| compound | case | method | remark | BE(Hf 4f7/2) relative to E_vac of the surface prior to adsorption (single-line experimental calibration) [eV] |
|---|---|---|---|---|
| hydroxylated m-HfO₂(1̄11) with terminal and bridging OH coverages of 2.3 and 2.3 nm⁻² | surface Hf atom (bonded to H and 6 O; 1.6 Å below the adsorbate-free surface's top heavy atom; one of 2 alike) beside the adsorbed product of the step O-H* + SiH3(NSi2H6) → O-SiH3* + disilazane, coverage 0.76 per nm² | PBEsol ΔSCF on r2SCAN+rVV10 geometries | its lab check passed, but had no case like this; its calibration, in a metal, may not carry over; the product may have lower forms; less sure for a transition metal in a compound | 20.91 |